Computed values

revPBE gives the (0001) surface of dhcp La (space group P63/mmc) (6.1 Å film) (remark: doubtful: it includes the strain energy of another functional's geometry) a surface formation energy of 0.61 J m-2.